## Pd<sub>3</sub>Co<sub>2</sub>Fe<sub>5</sub> (space group P4/mmm)
DFT (PBEsol) results
calculated energy gap: 0.00 eV